Simulation summary

NbTaCu₂O₆ (space group C2); r2SCAN+U; theoretical lowest direct bandgap: 1.94 eV